Simulation summary

Q: What does r2SCAN on r2SCAN+rVV10 geometries give for an O atom (in CHOS; bonded to C) of reacted COS (turned into CHOS (with H from the slab, on Ru)) on Ru(0001) with one fcc-bound H atom per top-layer Ru atom (surface coverage 0.99 nm⁻²) (remark: other products may be lower)?
A: The Q_Bader of O (ground state) is -1.09 e.

Q: What does r2SCAN on r2SCAN+rVV10 geometries give for an O atom (in C3H9HfO3; bonded to C and Hf) of the adsorbed product of the step O-H* + Hf(OMe)4 → O-Hf(OMe)3* + MeOH on (-111)-oriented monoclinic HfO2 after surface hydroxylation (2.3 × 10¹⁴ terminal and 2.3 × 10¹⁴ bridging OH groups/cm²) (surface coverage 0.76 nm⁻²) (remark: the product may have lower forms)?
A: The Q_Bader of O (ground state) is -1.25 e, the Bader atomic charge q(O) in the core-hole final state, hole charge counted is -0.70 e and the ΔN_Bader of the adsorbate (core-hole state minus ground state, overestimates charge transfer) is 0.23.

Task: estimate the r2SCAN on r2SCAN+rVV10 geometries result for a surface O atom (bonded to H and 3 Al; donating an H bond to O; 0.1 Å below the adsorbate-free surface's top heavy atom) beside reacted hexafluoroacetylacetone (enol) (split into C5HF6O2 (on Al) and H (on O)) on bare alpha-Al2O3 (0001) (surface coverage 0.73 nm⁻²) (remark: other products may be lower).
Answer: Q_Bader of O (ground state) -1.53 e and Bader atomic charge q(O) in the core-hole final state, hole charge counted -0.97 e

Task: estimate the r2SCAN on r2SCAN+rVV10 geometries result for a surface O atom (bonded to Ga, and to Ta of the adsorbate; 0.3 Å above the adsorbate-free surface's top heavy atom) beside the adsorbed product of the step O-TaCl4* + H2O → O-TaCl3(OH)* + HCl (earlier: TaCl5 binds at O-H and loses Cl as HCl) on amorphous InGaZnO4 with a surface OH density of 6.9 nm⁻² (surface coverage 0.86 nm⁻²) (remark: one small patch, and a learned potential made the glass; the surface is metastable, as it has a lower form; the product may have lower forms).
Answer: Q_Bader of O (ground state) -1.12 e and Bader atomic charge q(O) in the core-hole final state, hole charge counted -0.69 e

Task: estimate the DFT-r2SCAN result for O trapped at a vacancy of Ti in Ti2AlC [P63/mmc] (O next to 3 Ti, one Al atom moved from its own site to a site of Ti).
Answer: partial charge on oxygen from Bader analysis -1.25 e and O Bader volume 13.8 Å^3

Task: estimate the r2SCAN on r2SCAN+rVV10 geometries result for an O atom (in C5HF6O2; bonded to C, and to Zr of the surface; one of 2 alike) of reacted hexafluoroacetylacetone (enol) (split into C5HF6O2 (on Zr) and H (on O)) on surface-hydroxylated m-ZrO2(-111) (4.5 OH_br/nm²) (surface coverage 0.75 nm⁻²) (remark: other products may be lower).
Answer: Q_Bader of O (ground state) -1.20 e and spread of initial-state O 1s binding-energy shifts over like sites (maximum minus minimum) 0.15 eV

Q: What does r2SCAN on r2SCAN+rVV10 geometries give for an O atom (in C4H10AlO; bonded to C and Al) of reacted AlMe2(OiPr) (split into C4H10AlFO (with F from the slab, on F) and CH3 (on Si)) on β-Si3N4(0001) with 6.0 F and 6.0 NH per nm² (surface coverage 0.67 nm⁻²) (remark: other products may be lower)?
A: The Q_Bader of O (ground state) is -1.39 e, the Bader atomic charge q(O) in the core-hole final state, hole charge counted is -0.78 e and the ΔN_Bader of the adsorbate (core-hole state minus ground state, overestimates charge transfer) is 0.09.

Q: What does DFT-r2SCAN give for an oxygen vacancy defect neighboring silicon incorporated on the germanium sublattice (Vac_O–Si_Ge) in rutile germanium oxide [P4_2/mnm, #136] (charge state +2)?
A: The O Bader charge averaged over 2 atoms located 4.6 Å from the center of the defect is -1.29 e.